DFT results

AcCo4O8 in #12 / r2SCAN+U / distance between the nearest cobalt and oxygen atoms 1.86 Å / distance between the nearest actinium and oxygen atoms 2.48 Å